Task: estimate the r2SCAN+rVV10 result for the potassium gold antimonide K3Au3Sb2 (R-3m, No. 166).
Answer: mean K on-site force constant 27 N/m, mean Au on-site force constant 75 N/m and mean Sb on-site force constant 115 N/m

Task: estimate the r2SCAN+rVV10 result for Nd3Au3Bi4 intermetallic (I-43d, No. 220).
Answer: mean Nd on-site force constant 82 N/m, mean Au on-site force constant 97 N/m and mean Bi on-site force constant 105 N/m

Q: What does r²SCAN give for pyrochlore Y2Zr2O7?
A: The mean Y on-site force constant is 156 N/m, the mean Zr on-site force constant is 353 N/m and the mean O on-site force constant is 188 N/m.

Task: estimate the r2SCAN+rVV10 result for the zinc indium tin antimonide ZnIn2SnSb4 (I-42m, No. 121).
Answer: mean Zn on-site force constant 85 N/m, mean In on-site force constant 116 N/m, mean Sn on-site force constant 133 N/m and mean Sb on-site force constant 132 N/m

Task: estimate the r2SCAN+U result for olivine-type LiNiAsO4.
Answer: mean Li on-site force constant 50 N/m, mean Ni on-site force constant 184 N/m, mean As on-site force constant 782 N/m and mean O on-site force constant 263 N/m

Q: What does r²SCAN give for the potassium sodium cerium oxide K2Na2CeO4 (C2/m, No. 12)?
A: The mean K on-site force constant is 49 N/m, the mean Na on-site force constant is 79 N/m, the mean Ce on-site force constant is 279 N/m and the mean O on-site force constant is 105 N/m.

Q: What does r²SCAN give for the lithium titanium oxide Li2Ti3O7 (P21/m, No. 11)?
A: The mean Li on-site force constant is 59 N/m, the mean Ti on-site force constant is 405 N/m and the mean O on-site force constant is 222 N/m.

Task: estimate the r²SCAN result for Na3SbS3 (P213, No. 198).
Answer: mean Na on-site force constant 28 N/m, mean Sb on-site force constant 183 N/m and mean S on-site force constant 84 N/m